Crystal	Symmetry	Functional	Remark	Highest zone-center phonon [cm-1]
Ca2CdZnSe2S2	C2	DFT-HSE06	without LO-TO splitting	279
trigonal B4Al2PSb5	P3m1, trigonal	PET-OMat-S (machine-learned potential)	without LO-TO splitting	640